DFT results

We ran WC on hcp Zn (remark: doubtful) and found that its average DOS within approximately ±0.2 eV of the Fermi level is 0.176 states/eV per atom and its avg. Fermi velocity vF is 14.61 10⁵ m/s.